DFT results

Ba4TeSe3 (Pm-3m, no. 221) / DFT (LDA) / harmonic mean of the directional hole effective masses: 0.370 m_e / Voigt–Reuss–Hill shear modulus: 23.56 GPa / aggregate Young's modulus Y (VRH): 59.59 GPa / elastic stiffness constant C11: 102.7 GPa / elastic stiffness constant C12: 11.98 GPa
BaGa2Si2O8 (P-3, no. 147) / DFT-PBEsol / crystal density: 3.878 g/cm³ / ⟨d_NN⟩: 1.735 angstrom / a: 5.330 angstrom / c: 8.021 angstrom / Ga-site bond length averaged over the 4 nearest neighbours: 1.833 angstrom
AgBGe (P63/mmc, no. 194) / DFT-PBEsol / cell volume per atom: 15 Å3/atom
HfGeN2 (P4/mmm, no. 123) / DFT-PBEsol / compression modulus: 205 GPa
ZrTi2NbO8 (P-1, no. 2) / DFT-PBE / heat of formation: -3.0 eV/atom
Ru6Rh7Co (P3m1), -1% biaxial strain in the (0001) plane / DFT-PBE / net magnetic moment μ: 0.1 μ_B/atom
Ru2CuAl6 (C2/m, no. 12), +4.5% [010]/[100] shear strain / DFT-PBEsol / D(E) averaged from about 0.2 eV below to about 0.2 eV above E_F: 0.208 states/eV per atom / ΔE vs. the undeformed cell: 11.55 meV per atom
W2SeTe3 (P3m1, no. 156) / HSE06@PBE / calculated direct gap E_g,dir: 1.339 eV
Cd2SnZnO4 (Pmm2, no. 25) / PBE+D3 / harmonic mean of the directional hole effective masses: 4.211 m_e
Al2PAs (F-43m, no. 216) / PBE0@PBE / calculated direct gap E_g,dir: 2.743 eV
Pb2ZrTiO6 (P4/mcc) / DFT-PBEsol / cell volume per atom: 13 Å3/atom
alpha-WO3 (P4/nmm, no. 129), -3% (001) biaxial strain / SevenNet-0 (machine-learned potential) / wavenumber of the lowest-lying optical phonon at the Brillouin zone centre (negative if imaginary): -151.6 cm⁻¹
Ti2Mo2CN (I-4m2, no. 119) / DFT-r2SCAN / cell volume per atom: 13 Å3/atom
SnGeO4 (Pnc2), -1.5% biaxial strain in the (001) plane / PBE0@PBE / calculated direct gap E_g,dir: 4.151 eV
GeSiO4 (P2, no. 3) / DFT-PBE (remark: doubtful: it includes the strain energy of another functional's geometry) / heat of formation: -2.0 eV/atom
TaNbCo6 (P-6m2, no. 187), uniaxial strain ∥ [0001]: +2.4%, transverse dimensions constant / PW91 / D(E) averaged from about 0.2 eV below to about 0.2 eV above E_F: 0.952 states/eV per atom
Pb2HfTiO6 (Amm2, no. 38) / DFT-PBE (remark: doubtful) / electron band mass: 1.14 m_e
EuAuIn4Ga (Pnma, no. 62) / PBE+U / net magnetic moment μ: 1.0 μ_B/atom
Al3As2Sb (Cm), +3% biaxial strain in the (001) plane, other dimensions held / DFT-r2SCAN (remark: doubtful) / harmonic mean of the directional hole effective masses: 0.248 m_e
LiGaTi2O6 (P4/mmm, no. 123) / DFT-PBE / heat of formation: -2.1 eV/atom
ZrHfSiO6 (P2, no. 3), P = 1.5 GPa / DFT-PBEsol / electron band mass: 0.60 m_e
Ag2Nb3S6Te (Amm2, no. 38) / DFT (LDA) / cell volume per atom: 19 Å3/atom
NiCl2, sheet, +1.2% biaxial strain in its plane / DFT-HSE06 / ionization energy: 8.0 eV
Mo2Ru2CP3 (P3m1, no. 156), +1.5% (0001) biaxial strain / DFT-r2SCAN / a: 3.266 angstrom / c: 11.65 angstrom / crystal density: 7.703 g/cm³ / ⟨d_NN⟩: 2.345 angstrom / shortest center-to-vertex distance in the Ru coordination polyhedron: 2.312 angstrom / longest Ru–X distance (X = first-shell neighbor): 2.385 angstrom